First-principles data

AlV4MgC2 (space group P-6m2) / r2SCAN / a-axis lattice constant 2.917 Å / length of lattice vector c 13.57 Å / density 4.633 g cm⁻³ / mean NN distance 2.210 Å / shortest interatomic distance d_min 1.994 Å
Al6MoTi (space group P4/mmm), neutral aluminum-on-molybdenum antisite (Al_Mo), relative to the pure elements, supercell of 32 atoms / r2SCAN-L (remark: doubtful: it includes the strain energy of another functional's geometry) / defect formation enthalpy ΔHf 1.99 eV
Hf5Te4Se4 (space group C2/m) / vdW-DF2 (remark: doubtful: it includes the strain energy of another functional's geometry) / E_form -0.89 eV per atom
AgKFr2F6 (space group Fm-3m), neutral interstitial fluorine (F_i), relative to the pure elements, supercell of 30 atoms / PET-MAD-S 1.6 (machine-learned potential) / defect formation enthalpy ΔHf 0.60 eV
Ir2Si (space group Pnma), arsenic substitutional on silicon (As_Si), 1/8 substitution / r2SCAN+SOC (remark: doubtful: it includes the strain energy of another functional's geometry) / energy of substitution 2.02 eV
ZnCa2O3(110) surface (space group Cmc2_1), 11.2 Å thick / PBEsol (remark: doubtful: the cells may differ in a second way, such as a distortion that only some of them made, so their differences needn't come from the stated change) / ionisation energy 3.59 eV
Pt3YAs(100) surface (space group I4mm), 4.0 Å thick / LDA / WF 4.04 eV
Ga4Ca (space group I4/mmm) / BEEF-vdW / DOS within ~0.2 eV of EF 0.208 states/eV per atom
Pt5Cu (space group C2/m), (110) surface, 10.7 Å film / HSE12s / computed electronic band gap 0.00 eV
KScRu2O6 (space group Imm2), (100) surface, 5.6 Å film / HSE06 / ionisation energy 4.68 eV
Mn3Ba2As2O2(100) surface (space group I4/mmm), 5.9 Å thick / HSE06 (remark: not the ground state) / magnetic moment 1.37 μB/atom
RbSbTe2 (space group R3m), (11-20) surface, 6.7 Å film / HISS / computed electronic band gap 1.32 eV